r2SCAN+rVV10 predicts that ZrCp(NMe2)3 adsorbed on bare Rh(111) (associative (non-dissociative) adsorption at 1.01 nm⁻²) has a shortest bond from adsorbate N to surface Rh of 2.13 Å, a largest change in Zr-N bond length on adsorption of 0.136 Å, a largest change in Zr-C bond length on adsorption of 0.106 Å and a largest change in C-H bond length on adsorption of 0.018 Å.